Computed values

Ga2ZnSc3 (P-3m1, #164) was studied in r²SCAN, where its elastic stiffness C11 equals 174 GPa, its elastic stiffness C12 equals 50.7 GPa, its elastic stiffness C13 equals 30.0 GPa, its elastic stiffness C33 equals 194 GPa, its elastic stiffness C44 equals 40.1 GPa and its elastic stiffness C14 equals -29.1 GPa.
Bi5InLa2 (Cmmm, #65) was studied in r2SCAN+rVV10, where its bulk modulus K equals 57 GPa.
YbHgSn (P63mc) was studied in r²SCAN, where its reflectivity (450 nm) equals 66 %, its reflectivity (550 nm) equals 62 %, its reflectivity (633 nm) equals 52 % and its reflectivity (650 nm) equals 51 %.
Within r2SCAN shifted to the HSE06 gap, Ra2SrTeO6 (Fm-3m) is found to have a n(0) of 1.89, an ion-clamped dielectric constant of 3.56, a refractive index n (λ = 589 nm) of 1.91, an Abbe number (ν_d) of 49, an absorption threshold for vertical transitions at α = 1 μm⁻¹ of 5.61 eV and a theoretical offset of the absorption onset above the band gap of 0.64 eV.
Within r2SCAN+U, Cu2YKO4 (P4/mmm, #123) is found to have a net magnetic moment μ of 0.00 μB/atom.
CrDyTeO6 (P-31c, #163) was studied in HSE06 (remark: 4f moments left out), where its magnitude of the largest Cr magnetic moment within atomic spheres equals 2.45 μB.
Within r²SCAN, CrPt2Zn (I4/mmm) is found to have a d ln M/d ln V of 0.71 and a B of 196 GPa.
Within r²SCAN, In2Rh3S2 shandite (remark: metallic, and in good metals electrons carry most of the heat) is found to have a κ_e (Wiedemann–Franz, 300 K) of 12 W/mK, a bulk-to-shear modulus ratio of 1.99, a speed of sound (longitudinal) of 4.82 km/s, a speed of sound (transverse waves) of 2.64 km/s, an average elastic wave velocity v_m of 2.95 km/s, a T_D of 336 K and a minimum lattice thermal conductivity κ_min of 0.83 W/mK.
Within r²SCAN, Li2B6O9F2 (Cc, #9) is found to have a modulus of rigidity (G) of 19.8 GPa, an elastic modulus of 50.9 GPa, a transverse contraction ratio of 0.29, a density of 2.22 g/cm^3, a B of 31.8 GPa and an A_U of 2.7.
Within r2SCAN+rVV10, Gd2BaCl8 (C2/m, #12) is found to have an E_VBM − E_VBM(opposite spin) of 0.03 eV and an opposite-spin conduction band edge above the CBM of 0.80 eV.
Within r²SCAN, GaNiCo2Sc4 (R-3m, #166) (remark: metallic, and in good metals electrons carry most of the heat) is found to have a bulk-to-shear modulus ratio of 1.54, a speed of sound (longitudinal) of 5.86 km/s, a speed of sound (transverse waves) of 3.46 km/s, an average elastic wave velocity v_m of 3.83 km/s, a T_D of 447 K and a minimum lattice thermal conductivity κ_min of 1.1 W/mK.
UYSr2O6 (P21/c, #14) was studied in r2SCAN+U, where its average volume of strontium atoms by Bader partitioning equals 17.0 Å³, its average volume of yttrium atoms by Bader partitioning equals 12.3 Å³, its average volume of uranium atoms by Bader partitioning equals 15.2 Å³ and its average volume of oxygen atoms by Bader partitioning equals 15.3 Å³.
ZnCu3Mg2 (P63/mmc, #194) was studied in r²SCAN, where its ΔE_f equals -0.17 eV per atom.
sodium metathioantimonite (NaSbS2) (C2/m, #12) was studied in r2SCAN shifted to the HSE06 gap, where its refractive index at 589 nm for light polarized along b equals 2.06, its refractive index at 589 nm approximately along c* equals 2.87 and its n(589 nm) at 5° from the a axis equals 3.36.
In2MgY (P4/mmm, #123) was studied in r²SCAN (remark: metallic, and in good metals electrons carry most of the heat), where its bulk-to-shear modulus ratio equals 1.33, its speed of sound (longitudinal) equals 4.47 km/s, its speed of sound (transverse waves) equals 2.74 km/s, its average elastic wave velocity v_m equals 3.02 km/s, its T_D equals 312 K and its minimum lattice thermal conductivity κ_min equals 0.67 W/mK.
Within r²SCAN, Hf4Fe2Sn5 (P2/m) is found to have a d ln M/d ln V of 2.30 and a B of 100 GPa.